silver bismuth disulfide (R3̄m, #166) was studied in r²SCAN+rVV10, averaged at 300 K, where its mean hole mass equals 0.32 mₑ. magnesium phosphide (P3̄m1, #164) was studied in the Wannier-Mott model (on r²SCAN's masses and permittivity), where its binding energy of the exciton by the Wannier-Mott model equals 0.027 eV and its radius of the exciton by the Wannier-Mott model equals 34.0 Å. KCuO (I4/mmm, #139) was studied in HSE06 hybrid DFT, where its calculated band gap equals 2.84 eV. NaAlSnS4 (I-4) was studied in r²SCAN+rVV10, where its net magnetic moment equals 0.00 μB/atom. Within linear response in PBEsol, BaIrSb (P2₁3, #198) is found to have an electron-phonon coupling λ of 0.22. Within r²SCAN+rVV10, potassium tin tribromide (P2₁/m, #11) is found to have a formation energy of -1.29 eV/atom. Be₄P₂Te (I4̄m2, #119) was studied in HSE06 hybrid DFT, where its volume equals 15.4 Å³/atom. Within r²SCAN, from the Fermi surface, LiMnS₂ (P4/mmm, #123) is found to have a mean plasma frequency of 4.06 eV. GaSeCl (Pnnm, #58) was studied in HSE06 hybrid DFT, where its calculated least direct gap equals 3.51 eV. LuHf₂Nb₃In₂ (P4/mmm, #123) was studied in DFT-LDA, where its calculated band gap equals 0.00 eV. Within r²SCAN+rVV10, CsBa2LuS4 (Cmmm) is found to have a net magnetic moment of 0.00 μB/atom. Within HSE06 hybrid DFT, LiCa2IO6 (R-3) is found to have a calculated least direct gap of 5.21 eV.